compound; space group; system; functional; remark; result
orthorhombic erbium ultraphosphate; -; -; r²SCAN; 4f moments left out; net spin moment 0.00 μ_B/atom
TiAl20NiBaNa2O35; P-1, no. 2; -; r²SCAN; -; "mass per unit volume 3.70 g/cm³; energy above the convex hull of competing phases 39 meV/atom; cohesive energy 6.22 eV/atom"
Zn12Nb4Sr2Na; R3m, no. 160; -; r2SCAN+rVV10; -; "shear modulus μ 30 GPa; Young's modulus E 76 GPa"
Ti2Nb4N3Cl5F; P-1; -; r2SCAN+D4; -; "mass per unit volume 4.80 g/cm³; energy above the convex hull of competing phases 110 meV/atom; D(EF) 0.33 per eV per atom"
Ti2WO7; C2/m; -; r²SCAN; -; net spin moment 0.00 μ_B/atom
ordered Ba1.5Sr0.5C3; Cm, no. 8; N(C) defect; the study of a defect (r2SCAN+rVV10, against HSE06's band edges); -; defect formation energy at mid-gap under the most favorable growth conditions -0.17 eV
magnesium gallium selenide; P-3m1, no. 164; -; r2SCAN+rVV10; -; cell volume per atom 24.0 Å3/atom
Ni2MgP2; I4/mmm, no. 139; -; r²SCAN; -; cell volume per atom 13.1 Å3/atom